With r2SCAN+rVV10, we obtain for C6H9ClCuN2O4 (space group P-1, #2) a mean Bader basin volume (N) of 13.0 Å³, a mean Bader basin volume (H) of 3.8 Å³, a mean Bader basin volume (Cu) of 10.9 Å³, a mean Bader basin volume (C) of 8.0 Å³, a mean Bader basin volume (O) of 16.6 Å³ and a mean Bader basin volume (Cl) of 28.1 Å³.
Calculations on K6TeO6 (space group R-3, #148) with r2SCAN meta-GGA yield a mean Bader basin volume (K) of 19.7 Å³, a mean Bader basin volume (Te) of 9.2 Å³ and a mean Bader basin volume (O) of 16.6 Å³.